| Formula | Symmetry | Functional | ρ_calc [g/cm³] | Formation energy with respect to competing phases [meV atom⁻¹] | Density of states at the Fermi energy [per eV per atom] |
|---|---|---|---|---|---|
| Bi2TeI | R-3m | rev-vdW-DF2 | 7.36 | 21 | 0.02 |